Computed values

PET-OMAD-S (machine-learned potential) run on Ta5Si2C7 (space group R3m) (remark: doubtful: it includes the strain energy of another functional's geometry) finished: E_f = 0.63 eV per atom